Calculated properties

* CuLaO2 (space group P63/mmc): r2SCAN+U modulus of elasticity in shear 27 GPa, elastic modulus (E) 74 GPa
* TaGa2O3 (space group P-31m): r2SCAN+rVV10 energy width ΔE of the transparent range above the lowest plasmon resonance 0.00 eV, width of the energy window where the principal components of Re ε differ in sign 2.53 eV, chroma in the L*a*b* color space 4, CIELAB L* 83, red–green coordinate a* -1, CIELAB b* 4
* Zn8MgCa5O2N8 (space group P63mc): r²SCAN calculated E_gap 1.3 eV
* Cd2Se3S (space group Pm): r2SCAN+rVV10 bulk modulus B 61 GPa
* GaZnON (space group R3m): G0W0@r2SCAN (with r2SCAN's spin-orbit coupling added) calculated direct QP gap (G₀W₀+SOC) 2.84 eV, calculated minimum direct gap minus fundamental gap from G0W0 with spin-orbit coupling 0.00 eV
* Al2SbAs (space group P-4m2): r2SCAN+rVV10 bulk modulus B 66 GPa
* Ga6CuY (space group P4/mmm): r²SCAN D_calc 6.64 g cm⁻³, decomposition energy (negative if stable) 23 meV/atom, cohesion energy 3.45 eV/atom, density of states at the Fermi level 0.17 per eV per atom
* Zn6Ge5SiAs12 (space group C2): HSE calculated E_gap 1.2 eV
* CuPtZr2Hf2 (space group P4/mmm): r²SCAN D_calc 11.42 g cm⁻³, cohesion energy 6.05 eV/atom, density of states at the Fermi level 0.615 per eV per atom
* Al3CuSiAs4Te (space group P1): HSE calculated E_gap 1.7 eV
* MnSi4P5 (space group P1): r²SCAN enthalpy of formation -0.2 eV/atom
* Ni2SrBa6O9 (space group I4mm): r2SCAN+U net spin moment 0.0 μB/atom
* MgLi2Se2 (space group R3m): a fit to the RPA's screening (on r2SCAN's bands) inverse screening length 1.13 Å⁻¹
* Ga2Pd (space group Fm-3m), spin-orbit: if heavy: r²SCAN ω_log (r2SCAN, with any SOC correction) 7.9 meV, clean-limit London penetration depth (r2SCAN, with any spin-orbit correction) 31 nm, clean-limit coherence length (r2SCAN, with any SOC correction) 251 nm, relative spread of the superconducting gap over the Fermi surface (r2SCAN, with any SOC correction) 21 %, λ × mean-squared phonon energy from r2SCAN (SOC correction included, if any) 115 meV²
* MnSnGeO5 (space group Pnma): r2SCAN+U net spin moment 0.0 μB/atom
* Ga3Zn (space group Cm): r²SCAN volume per atom 19 Å^3/atom